Simulation summary

Within r2SCAN+SOC, a Zn-for-Ge substitution (9-fold site) in Sr2Au2Ge3 in No. 11 (1 in 12) is found to have a near-Fermi-level density of states (DOS, window half-width ≈ 0.4 eV) of 0.323 states/eV per atom.

Sc3RhGaAl2SnGe in Pm was studied in AM05, where its near-Fermi-level density of states (DOS, window half-width ≈ 0.4 eV) equals 0.374 states/eV per atom.